Cd4Hg3S6Se (space group R3m, no. 160) by optB88-vdW (remark: doubtful: it includes the strain energy of another functional's geometry) => E_form -0.5 eV atom⁻¹
ordered HgS0.2Se0.8 (space group I-4m2, no. 119) by Stillinger-Weber (force field) => mean atomic volume 28 A^3/atom
InLuO7Si2 (space group C2, no. 5) by DFT (PBEsol) => mean atomic volume 12 A^3/atom
Nb4Mo3Pt (space group Pmmm), +4.5% biaxial strain in the (001) plane, other dimensions held by r2SCAN meta-GGA => DOS near E_F (about ±0.2 eV) 0.701 states/eV per atom, strain energy 94.38 meV atom⁻¹, mean biaxial stress (tension positive) 18.08 GPa
BaCa2P2 (space group P-3m1, no. 164), +3% uniaxial strain along [11-20], other dimensions held by r2SCAN meta-GGA => strain energy 6.267 meV atom⁻¹, longitudinal stress in uniaxial tension (+) or compression (−) 2.123 GPa
TaPt (space group P4/mmm) by HISS => computed band-gap energy 0.0 eV [measured: TaPt (phase not stated): band gap = 0 eV (a metal, no gap)]
ZnHg3W2O8 (space group P1) by r2SCAN meta-GGA => mean atomic volume 16 A^3/atom
MgSn2 (space group R-3m, no. 166) by DFT (PBEsol) => elastic Debye temperature θ_D 197.3 K